Computed values

| Compound | Case | Functional | Remark | Vertical transition level for charge -1 to -2 above the VBM of 4H-SiC [eV] | Ionic relaxation energy in charge state -2 after a vertical transition from charge state -1 [eV] | Vertical transition level for charge -2 to -1 above the VBM of 4H-SiC [eV] | Ionic relaxation energy in charge state -1 after a vertical transition from charge state -2 [eV] | Total mass-weighted displacement, -1/-2 [amu^½ Å] |
|---|---|---|---|---|---|---|---|---|
| carbon interstitial (C_i) in the vicinity of the SiO2–4H-SiC(11-20) interface | 6.3 Å into the 4H-SiC from interface 2, bonded to 1 C + 2 Si at charge +2, bonded to 1 C + 3 Si at charge -2 | HSE06 | one site in one model; this method missed its lab check | 3.18 | 0.39 | 2.34 | 0.45 | 1.1 |